DFT results

- the reaction BHOC(CH3)(CHC(CH3)(O))* → acac* + BH* on Rh(100), acac: acetylacetonate: harmonic transition-state theory on optB88-vdW//rev-vdW-DF2 (remark: the same calculation in rev-vdW-DF2 missed its lab check on barriers; a bond is so stretched that an adsorbate may be little more than its pieces; a lower path, on which other bonds change too, may exist; the barrier may be far too high, as the path may not begin at the reactant's lowest pose; further bonds break past the saddle) log10 of the forward rate constant in s⁻¹ (200 °C) 4.7, log10 of the forward rate constant in s⁻¹ (300 °C) 6.3, log10 of the forward rate constant in s⁻¹ (400 °C) 7.5